Formula; Case; Functional; Remark; Result
gaseous MnH; name: manganese monohydride; ωB97M-V//ωB97X-D3(BJ); a ground state's spin is unsure; adiabatic electron affinity 0.93 eV
gaseous SnF4(C2H4); name: (ethylene)tetrafluorotin; B2GP-PLYP-D3(BJ)//ωB97X-D3(BJ); not checked against measurements; "adiabatic electron affinity (the anion is in loosely held pieces) 2.23 eV; anion vertical detachment energy (the anion is in loosely held pieces) 3.90 eV"
gaseous AuBr; name: gold monobromide; PBE0-D3(BJ)//ωB97X-D3(BJ); -; adiabatic electron affinity 2.11 eV
gaseous Y(OH)(OiPr); name: hydroxo(isopropoxo)yttrium; ωB97M-V//ωB97X-D3(BJ); not checked against measurements; adiabatic electron affinity 0.79 eV
gaseous ZrH4; name: zirconium tetrahydride; CCSD(T)//ωB97X-D3(BJ); -; adiabatic electron affinity 0.94 eV
gaseous Ni(CO)3(CNMe); name: tricarbonyl(methyl isocyanide)nickel; r²SCAN-D4//ωB97X-D3(BJ); "not checked against measurements; the double hybrid and the other functionals disagree"; adiabatic electron affinity (the anion is in loosely held pieces) 0.40 eV
gaseous Ru(CO)4(PH3); name: tetracarbonyl(phosphine)ruthenium; B2GP-PLYP-D3(BJ)//ωB97X-D3(BJ); not checked against measurements; "adiabatic electron affinity (the anion is in loosely held pieces) 0.73 eV; anion vertical detachment energy (the anion is in loosely held pieces) 2.51 eV"
gaseous MoO; name: molybdenum monoxide; B2GP-PLYP-D3(BJ)//ωB97X-D3(BJ); "this method's mean absolute error is over its lab check's limit; a ground state's spin is unsure"; adiabatic electron affinity 1.05 eV
gaseous FeO2; name: iron dioxide; CCSD(T)//ωB97X-D3(BJ); a ground state's spin is unsure; adiabatic electron affinity 2.48 eV